Task: estimate the r2SCAN+rVV10 result for a single HF molecule on free-standing monolayer hexagonal BN with a four-ring, pyrene-like nanopore of 16 missing atoms, rimmed by 10 atoms each with one H (the relaxed defect's two sides differ, and one is called the upper, in its physisorption well on the upper side on the way in).
Answer: height of its centre of mass above the sheet's mid-plane 0.06 Å, lateral distance of the center of mass from the defect center 0.85 angstrom, acute angle between the line from the molecule's F to its H and the sheet's normal 88 degrees, net Bader charge on the molecule -0.02 e, r_min between molecular H and sheet H 1.81 angstrom and shortest interatomic distance between the molecule's fluorine and the sheet's hydrogen 2.30 angstrom